First-principles data

| crystal | space group | system | theory | result | experiment |
|---|---|---|---|---|---|
| C2GaZr4 | P6_3/mmc, No. 194 | - | DFT (r2SCAN) | B0 132 GPa | - |
| PtSnZr6 | Pm-3, No. 200 | (211) surface | DFT (r2SCAN) | vacuum work function 3.63 eV | - |
| AcInSr | P6_3/mmc, No. 194 | (11-24) surface | DFT (r2SCAN) | γ_surf 0.70 J/m2 | - |
| Li2SrMg10 | Fmmm | (131) surface | DFT (r2SCAN) | vacuum work function 3.38 eV | - |
| As2CuGa3Te2 | P-4m2, No. 115 | (001) surface | the study of adsorption in HSE06 (starting from r2SCAN's structures) | C adsorption energy (HSE06) 4.56 eV | - |
| orthorhombic CaO3Ti | - | - | r2SCAN+U | D_calc 4.04 g cm⁻³; energy relative to competing phases -31 meV atom⁻¹ | density 4.0439 g/cm³ (perovskite, X-ray) |
| O3Sn2 | R-3, No. 148 | - | optB86b-vdW | formation energy from the elements -1.60 eV per atom | - |
| ZnSnSbP | Cc | - | r2SCAN+rVV10 | B0 61 GPa | - |
| Hg5La | P-62m, No. 189 | - | DFT (r2SCAN) | formation energy from the elements -0.35 eV per atom | - |
| AsNiSm | P-6m2, No. 187 | - | DFT (r2SCAN) | formation energy from the elements -1.16 eV per atom | - |
| Ir5Sn7 | I4mm, No. 107 | (211) surface | learned potential, on a structure that it relaxed and DFT didn't | MLIP adsorption energy of CO at the MLIP-relaxed geometry, without DFT relaxation -2.16 eV | - |
| Ti2IrGa3 | P63/mmc | (20-21) surface | DFT (r2SCAN) | γ_surf 1.43 J/m2 | - |